Simulation summary

With TASK, we obtain for a Si dangling bond (backed by two C and one N) with P in place of the Si near the interface of nitrided SiO2 on 4H-SiC(11-20) (0.7 Å into the 4H-SiC from interface 1) (remark: one site in one model; one charge is only metastable; the same calculation in HSE06 missed its lab check) a +2/+1 CTL referenced to the 4H-SiC VBM of -0.55 eV, a 0/-1 CTL referenced to the 4H-SiC VBM of 3.89 eV, a 0/-2 CTL referenced to the 4H-SiC VBM of 3.61 eV and a -1/-2 CTL referenced to the 4H-SiC VBM of 3.33 eV.